Calculated properties

gaseous BCl2(Me-amd), name: dichloro(N,N'-dimethylacetamidinato)borane by binary-encounter-Bethe (BEB) theory on G0W0 levels//ωB97X-D3(BJ) (remark: not checked against measurements) -> electron-impact ionization rate constant (Maxwellian EEDF, Te = 2 eV) 6e-16 m³/s, electron-impact ionization rate constant (Maxwellian EEDF, Te = 3 eV) 4.9e-15 m³/s, electron-impact ionization rate constant (Maxwellian EEDF, Te = 5 eV) 3.2e-14 m³/s, electron-impact ionization rate constant (Maxwellian EEDF, Te = 10 eV) 1.7e-13 m³/s
gaseous RuCl(OH), name: chloro(hydroxo)ruthenium by binary-encounter-Bethe (BEB) theory on G0W0 levels//ωB97X-D3(BJ) (remark: not checked against measurements) -> electron-impact ionization rate constant (Maxwellian EEDF, Te = 2 eV) 3.2e-16 m³/s, electron-impact ionization rate constant (Maxwellian EEDF, Te = 3 eV) 2.6e-15 m³/s, electron-impact ionization rate constant (Maxwellian EEDF, Te = 5 eV) 1.7e-14 m³/s, electron-impact ionization rate constant (Maxwellian EEDF, Te = 10 eV) 8.3e-14 m³/s
gaseous Ti(NH2)(NMe2)2, name: amidobis(dimethylamido)titanium by binary-encounter-Bethe (BEB) theory on Hartree-Fock orbitals with an ωB97M-V threshold (remark: not checked against measurements) -> electron-impact ionization rate constant (Maxwellian EEDF, Te = 2 eV) 9.7e-16 m³/s, electron-impact ionization rate constant (Maxwellian EEDF, Te = 3 eV) 5.7e-15 m³/s
gaseous MeCpH, name: 1-methylcyclopentadiene by binary-encounter-Bethe (BEB) theory on G0W0 levels//ωB97X-D3(BJ) (remark: not checked against measurements) -> electron-impact ionization rate constant (Maxwellian EEDF, Te = 2 eV) 5.4e-16 m³/s, electron-impact ionization rate constant (Maxwellian EEDF, Te = 3 eV) 3.7e-15 m³/s, electron-impact ionization rate constant (Maxwellian EEDF, Te = 5 eV) 2.2e-14 m³/s, electron-impact ionization rate constant (Maxwellian EEDF, Te = 10 eV) 1.1e-13 m³/s
gaseous [NbCl5]2, name: niobium pentachloride dimer by binary-encounter-Bethe (BEB) theory on G0W0 levels//ωB97X-D3(BJ) (remark: not checked against measurements) -> electron-impact ionization rate constant (Maxwellian EEDF, Te = 2 eV) 7.7e-16 m³/s, electron-impact ionization rate constant (Maxwellian EEDF, Te = 3 eV) 7.7e-15 m³/s, electron-impact ionization rate constant (Maxwellian EEDF, Te = 5 eV) 5.6e-14 m³/s, electron-impact ionization rate constant (Maxwellian EEDF, Te = 10 eV) 3e-13 m³/s
gaseous CrO2H2, name: dihydridodioxochromium by binary-encounter-Bethe (BEB) theory on G0W0 levels//ωB97X-D3(BJ) (remark: not checked against measurements) -> electron-impact ionization rate constant (Maxwellian EEDF, Te = 2 eV) 6.4e-17 m³/s, electron-impact ionization rate constant (Maxwellian EEDF, Te = 3 eV) 7.7e-16 m³/s, electron-impact ionization rate constant (Maxwellian EEDF, Te = 5 eV) 6.6e-15 m³/s, electron-impact ionization rate constant (Maxwellian EEDF, Te = 10 eV) 4.1e-14 m³/s
gaseous IrMe3, name: trimethyliridium by binary-encounter-Bethe (BEB) theory on G0W0 levels//ωB97X-D3(BJ) (remark: not checked against measurements) -> electron-impact ionization rate constant (Maxwellian EEDF, Te = 2 eV) 1.2e-15 m³/s, electron-impact ionization rate constant (Maxwellian EEDF, Te = 3 eV) 7e-15 m³/s, electron-impact ionization rate constant (Maxwellian EEDF, Te = 5 eV) 3.5e-14 m³/s, electron-impact ionization rate constant (Maxwellian EEDF, Te = 10 eV) 1.5e-13 m³/s
gaseous RuCl2(CO), name: carbonyldichlororuthenium by binary-encounter-Bethe (BEB) theory on G0W0 levels//ωB97X-D3(BJ) (remark: not checked against measurements) -> electron-impact ionization rate constant (Maxwellian EEDF, Te = 2 eV) 3.6e-16 m³/s, electron-impact ionization rate constant (Maxwellian EEDF, Te = 3 eV) 3.1e-15 m³/s, electron-impact ionization rate constant (Maxwellian EEDF, Te = 5 eV) 2.1e-14 m³/s, electron-impact ionization rate constant (Maxwellian EEDF, Te = 10 eV) 1.1e-13 m³/s
gaseous Fe(dmbd)(CO)3, name: tricarbonyl(2,3-dimethylbutadiene)iron by binary-encounter-Bethe (BEB) theory on Hartree-Fock orbitals with an ωB97M-V threshold (remark: not checked against measurements; its ionization threshold is unsure) -> electron-impact ionization rate constant (Maxwellian EEDF, Te = 2 eV) 6.2e-16 m³/s, electron-impact ionization rate constant (Maxwellian EEDF, Te = 3 eV) 4.1e-15 m³/s, electron-impact ionization rate constant (Maxwellian EEDF, Te = 5 eV) 2.5e-14 m³/s, electron-impact ionization rate constant (Maxwellian EEDF, Te = 10 eV) 1.4e-13 m³/s
gaseous SeCl(OSiMe3), name: chloro(trimethylsiloxo)selenium by binary-encounter-Bethe (BEB) theory on Hartree-Fock orbitals with an ωB97M-V threshold (remark: not checked against measurements) -> electron-impact ionization rate constant (Maxwellian EEDF, Te = 2 eV) 5e-16 m³/s, electron-impact ionization rate constant (Maxwellian EEDF, Te = 3 eV) 3.8e-15 m³/s, electron-impact ionization rate constant (Maxwellian EEDF, Te = 5 eV) 2.5e-14 m³/s, electron-impact ionization rate constant (Maxwellian EEDF, Te = 10 eV) 1.3e-13 m³/s
gaseous Ir(Me-amd)(C2H4)2, name: (N,N'-dimethylacetamidinato)bis(ethylene)iridium by binary-encounter-Bethe (BEB) theory on G0W0 levels//ωB97X-D3(BJ) (remark: not checked against measurements) -> electron-impact ionization rate constant (Maxwellian EEDF, Te = 2 eV) 2.4e-15 m³/s, electron-impact ionization rate constant (Maxwellian EEDF, Te = 3 eV) 1.4e-14 m³/s, electron-impact ionization rate constant (Maxwellian EEDF, Te = 5 eV) 6.7e-14 m³/s, electron-impact ionization rate constant (Maxwellian EEDF, Te = 10 eV) 2.9e-13 m³/s
gaseous GeMeF3, name: trifluoro(methyl)germane by binary-encounter-Bethe (BEB) theory on G0W0 levels//ωB97X-D3(BJ) (remark: not checked against measurements) -> electron-impact ionization rate constant (Maxwellian EEDF, Te = 2 eV) 2.9e-17 m³/s, electron-impact ionization rate constant (Maxwellian EEDF, Te = 3 eV) 4.8e-16 m³/s, electron-impact ionization rate constant (Maxwellian EEDF, Te = 5 eV) 5.3e-15 m³/s, electron-impact ionization rate constant (Maxwellian EEDF, Te = 10 eV) 4.1e-14 m³/s
gaseous CaO, name: calcium monoxide by binary-encounter-Bethe (BEB) theory on G0W0 levels//ωB97X-D3(BJ) (remark: not checked against measurements) -> electron-impact ionization rate constant (Maxwellian EEDF, Te = 2 eV) 2.7e-15 m³/s, electron-impact ionization rate constant (Maxwellian EEDF, Te = 3 eV) 1.1e-14 m³/s, electron-impact ionization rate constant (Maxwellian EEDF, Te = 5 eV) 3.6e-14 m³/s, electron-impact ionization rate constant (Maxwellian EEDF, Te = 10 eV) 1.1e-13 m³/s
gaseous Mg(SiMe3)2, name: bis(trimethylsilyl)magnesium by binary-encounter-Bethe (BEB) theory on Hartree-Fock orbitals with an ωB97M-V threshold (remark: not checked against measurements) -> electron-impact ionization rate constant (Maxwellian EEDF, Te = 2 eV) 1.7e-15 m³/s, electron-impact ionization rate constant (Maxwellian EEDF, Te = 3 eV) 9.7e-15 m³/s, electron-impact ionization rate constant (Maxwellian EEDF, Te = 5 eV) 5e-14 m³/s, electron-impact ionization rate constant (Maxwellian EEDF, Te = 10 eV) 2.3e-13 m³/s
gaseous PdCl2(PMe3), name: dichloro(trimethylphosphine)palladium by binary-encounter-Bethe (BEB) theory on G0W0 levels//ωB97X-D3(BJ) (remark: not checked against measurements) -> electron-impact ionization rate constant (Maxwellian EEDF, Te = 2 eV) 8.6e-16 m³/s, electron-impact ionization rate constant (Maxwellian EEDF, Te = 3 eV) 6.5e-15 m³/s, electron-impact ionization rate constant (Maxwellian EEDF, Te = 5 eV) 4e-14 m³/s, electron-impact ionization rate constant (Maxwellian EEDF, Te = 10 eV) 2e-13 m³/s
gaseous SiMe2(nBu), name: butyldimethylsilicon by binary-encounter-Bethe (BEB) theory on G0W0 levels//ωB97X-D3(BJ) (remark: not checked against measurements) -> electron-impact ionization rate constant (Maxwellian EEDF, Te = 2 eV) 8.1e-16 m³/s, electron-impact ionization rate constant (Maxwellian EEDF, Te = 3 eV) 5.4e-15 m³/s, electron-impact ionization rate constant (Maxwellian EEDF, Te = 5 eV) 3.3e-14 m³/s, electron-impact ionization rate constant (Maxwellian EEDF, Te = 10 eV) 1.6e-13 m³/s